Pb2SeTe (Pm), Br substituting for Te (site 2 of 3), 1 in 6 by r2SCAN+rVV10 (remark: doubtful) → ΔE_sub -0.7 eV
CaY2Cu (P4/mmm), substitutional Zn on the Cu site, 1 in every 8 substituted by HSE06 → ΔE_sub -0.3 eV
SrGaP (Pnma), substitutional As on the P site, 1 in every 8 substituted by r2SCAN → ΔE_sub 0.0 eV
RhPtSi (F-43m), Zn substituting for Pt, 1 in 8 by r2SCAN → ΔE_sub 1.0 eV
Ta2GaC MAX phase (P63/mmc), substitutional Li on the Ga site, 1 in every 8 substituted by PBEsol → ΔE_sub 1.3 eV
lithium niobite (LiNbO2), substitutional Pt on the Li site, 1 in every 8 substituted by BEEF-vdW → ΔE_sub 5.7 eV
ZnMn3O7 (R-3), Li substituting for Zn, 1 in 4 by HSE06 (remark: not the ground state; doubtful: it includes the strain energy of another functional's geometry) → ΔE_sub 1.5 eV
In3GaSe4 (R3m), Br substituting for Se (site 3 of 4), 1 in 16 by SOGGA11 (remark: doubtful: it includes the strain energy of another functional's geometry) → ΔE_sub 1.1 eV
AuCu2GeTe4 (I-42m), Br substituting for Te, 1 in 16 by PBEsol → ΔE_sub -0.1 eV
TiPdGe (P31m), substitutional Nb on the Pd site, 1 in every 9 substituted by HSE06 → ΔE_sub 0.4 eV
kesterite Cu2ZnSnS4, substitutional Lu on the Sn site, 1 in every 4 substituted by SCAN (remark: doubtful: it includes the strain energy of another functional's geometry) → ΔE_sub -3.2 eV
Sr2GeTe4 (Ama2), substitutional P on the Te site (site 3 of 3), 1 in every 16 substituted by PET-OMAD-S (machine-learned potential) → ΔE_sub 1.5 eV
Sr5Ga2Al3Sn (P-6m2), substitutional Pb on the Ga site, 1 in every 6 substituted by PBEsol → ΔE_sub 0.1 eV
MoAl5 (P6322), Ir substituting for Al (site 2 of 3), 1 in 40 by HSE06 → ΔE_sub -0.1 eV
9R-BaRuO3, substitutional La on the Ba site (site 2 of 2), 1 in every 6 substituted by PBEsol → ΔE_sub -1.0 eV
Nb3Te4 (P63/m), substitutional Br on the Te site (6-fold site), 1 in every 16 substituted by AM05 (remark: doubtful: it includes the strain energy of another functional's geometry) → ΔE_sub 0.5 eV